DFT results

Within BLYP+U, MoO3 (Pm-3m) (on the lattice of ReO3) is found to have a lowest zone-centre optic mode frequency (negative when imaginary) of -373.6 1/cm. Within r2SCAN+rVV10, monoclinic CGe3 (#12) ((010) plane strained biaxially by -2%) is found to have a calculated band gap Eg of 0.00 eV.